Simulation summary

HSE06, as a correction to r²SCAN+rVV10 predicts that a (001)-oriented surface of NiV<sub>2</sub>MoO<sub>9</sub> [C2/m] has an E<sub>vac</sub> − E<sub>VBM</sub> (HSE06) of 9.62 eV.
HSE06, with the vacuum from r²SCAN+rVV10 gives a (0001)-oriented surface of Sb<sub>2</sub>O<sub>3</sub>(SO<sub>4</sub>)<sub>2</sub> [R32] an E<sub>vac</sub> − E<sub>VBM</sub> (HSE06) of 10.60 eV and an E<sub>vac</sub> − E<sub>CBM</sub> (HSE06, most stable face) of 6.44 eV.
HSE06, as a correction to r²SCAN+rVV10 predicts that the (010) surface of Pb3Zr2TiO12 [P2/c] (remark: about 0.9 eV less on a face of like energy) has an E<sub>vac</sub> − E<sub>VBM</sub> (HSE06) of 8.30 eV and an EA (HSE06) of 6.40 eV.
HSE06, as a correction to r²SCAN+rVV10 gives a (010)-oriented surface of LiScU<sub>2</sub>O<sub>4</sub>Cl<sub>8</sub> [C2/m] an E<sub>vac</sub> − E<sub>VBM</sub> (HSE06) of 8.78 eV.
HSE06, as a correction to r²SCAN+rVV10 predicts that a (001)-oriented surface of Cs<sub>4</sub>Na<sub>3</sub>CaSbTe<sub>3</sub> [C2/m] has an E<sub>vac</sub> − E<sub>VBM</sub> (HSE06) of 2.41 eV and an E<sub>vac</sub> − E<sub>CBM</sub> (HSE06, most stable face) of 0.15 eV.
HSE06, with the vacuum from r²SCAN+rVV10 gives a (20-1)-oriented surface of V<sub>2</sub>O<sub>5</sub>·3H<sub>2</sub>O [C2] an E<sub>vac</sub> − E<sub>VBM</sub> (HSE06) of 8.38 eV and an E<sub>vac</sub> − E<sub>CBM</sub> (HSE06, most stable face) of 6.78 eV.
HSE06, as a correction to r²SCAN gives the (110) surface of Sc2HfO5 [Cmc21] (against: GaAs) an E<sub>vac</sub> − E<sub>VBM</sub> (HSE06) of 7.28 eV and an EA (HSE06) of 0.78 eV.
HSE06, as a correction to r²SCAN+rVV10 predicts that a (001)-oriented surface of Ca<sub>3</sub>Cd<sub>7</sub>(OH)<sub>10</sub>Cl<sub>10</sub> [P2<sub>1</sub>/m] has an E<sub>vac</sub> − E<sub>VBM</sub> (HSE06) of 7.44 eV and an E<sub>vac</sub> − E<sub>CBM</sub> (HSE06, most stable face) of 2.61 eV.
HSE06, as a correction to r²SCAN+rVV10 gives a (001)-oriented surface of Cs<sub>2</sub>LiCuTe<sub>2</sub> [P-4m2] an E<sub>vac</sub> − E<sub>VBM</sub> (HSE06) of 1.97 eV and an E<sub>vac</sub> − E<sub>CBM</sub> (HSE06, most stable face) of 0.07 eV.
HSE06, as a correction to r²SCAN+rVV10 gives the (010) surface of InO(OH) [Pmn21] (remark: about 1.2 eV more on a face of like energy) an E<sub>vac</sub> − E<sub>VBM</sub> (HSE06) of 6.24 eV and an E<sub>vac</sub> − E<sub>CBM</sub> (HSE06, most stable face) of 2.53 eV.
HSE06, as a correction to r²SCAN gives a (001)-oriented surface of CrNb<sub>4</sub>V<sub>2</sub>SiO<sub>20</sub> [P-4] an E<sub>vac</sub> − E<sub>VBM</sub> (HSE06) of 9.84 eV and an EA (HSE06) of 6.66 eV.
HSE06, as a correction to r²SCAN+rVV10 predicts that a (001)-oriented surface of Cu<sub>2</sub>CdGeSe<sub>3</sub>S [Cm] has an E<sub>vac</sub> − E<sub>VBM</sub> (HSE06) of 5.29 eV and an E<sub>vac</sub> − E<sub>CBM</sub> (HSE06, most stable face) of 4.24 eV.
HSE06, as a correction to r²SCAN+rVV10 gives a (001)-oriented surface of CsMgAs [P4/nmm] an E<sub>vac</sub> − E<sub>VBM</sub> (HSE06) of 1.72 eV and an EA (HSE06) of -0.10 eV.
HSE06, as a correction to r²SCAN+rVV10 gives a (100)-oriented surface of Pt<sub>4</sub>Br<sub>5</sub>F<sub>11</sub> [P1] (remark: from the mean of two unlike faces) an E<sub>vac</sub> − E<sub>VBM</sub> (HSE06) of 8.66 eV and an EA (HSE06) of 6.17 eV.
Experiment gives BaTe (cubic, Fm-3m) an ionisation energy of 4.8 eV (298 K, photoelectric threshold) and an electron affinity of 1.43 eV (298 K). HSE06, as a correction to r²SCAN+rVV10 gives a (010)-oriented surface of barium telluride (BaTe) [Cmcm] (remark: the crystal distorts in a learned potential) an E<sub>vac</sub> − E<sub>VBM</sub> (HSE06) of 4.25 eV and an E<sub>vac</sub> − E<sub>CBM</sub> (HSE06, most stable face) of 2.40 eV.
HSE06, as a correction to r²SCAN+rVV10 gives a (001)-oriented surface of LiCu<sub>2</sub>TaS<sub>4</sub> [P-42m] (against: water) an E<sub>vac</sub> − E<sub>VBM</sub> (HSE06) of 4.46 eV and an EA (HSE06) of 1.59 eV.
HSE06, as a correction to r²SCAN+rVV10 gives a (010)-oriented surface of La<sub>2</sub>MgSiN<sub>4</sub> [P2<sub>1</sub>/m] an E<sub>vac</sub> − E<sub>VBM</sub> (HSE06) of 5.86 eV and an EA (HSE06) of 3.84 eV.
HSE06, as a correction to r²SCAN+rVV10 predicts that a (0001)-oriented surface of PbGe<sub>3</sub>O<sub>8</sub> [P-3m1] (remark: about 0.4 eV more on a face of like energy) has an E<sub>vac</sub> − E<sub>VBM</sub> (HSE06) of 7.67 eV and an E<sub>vac</sub> − E<sub>CBM</sub> (HSE06, most stable face) of 5.01 eV.
HSE06, as a correction to r²SCAN+rVV10 predicts that a (001)-oriented surface of Cs<sub>5</sub>AsSe<sub>4</sub> [P2<sub>1</sub>] has an E<sub>vac</sub> − E<sub>VBM</sub> (HSE06) of 3.03 eV and an E<sub>vac</sub> − E<sub>CBM</sub> (HSE06, most stable face) of 0.61 eV.
HSE06, as a correction to r²SCAN+rVV10 gives a (210)-oriented surface of Cd<sub>4</sub>MnTeSe<sub>4</sub> [I-4] an E<sub>vac</sub> − E<sub>VBM</sub> (HSE06) of 5.93 eV and an EA (HSE06) of 4.45 eV.
HSE06, as a correction to r²SCAN+rVV10 gives a (0001)-oriented surface of CsMgSiTe<sub>3</sub> [P-31m] an E<sub>vac</sub> − E<sub>VBM</sub> (HSE06) of 2.18 eV and an E<sub>vac</sub> − E<sub>CBM</sub> (HSE06, most stable face) of -0.37 eV.
HSE06, as a correction to r²SCAN+rVV10 gives a (001)-oriented surface of Cs<sub>2</sub>SiAsP [C2/m] (remark: about 0.6 eV less on a face of like energy) an E<sub>vac</sub> − E<sub>VBM</sub> (HSE06) of 2.25 eV and an E<sub>vac</sub> − E<sub>CBM</sub> (HSE06, most stable face) of 0.37 eV.
HSE06, with the vacuum from r²SCAN+rVV10 gives the (001) surface of Nb2MoO6(SO4)2 [P-1] an E<sub>vac</sub> − E<sub>VBM</sub> (HSE06) of 10.63 eV and an E<sub>vac</sub> − E<sub>CBM</sub> (HSE06, most stable face) of 7.28 eV.
HSE06, as a correction to r²SCAN+rVV10 gives a (101)-oriented surface of KNa<sub>2</sub>NbS<sub>4</sub> [P-42<sub>1</sub>c] (against: InP) (remark: about 1.8 eV more on a face of like energy) an E<sub>vac</sub> − E<sub>VBM</sub> (HSE06) of 4.85 eV and an EA (HSE06) of 1.92 eV.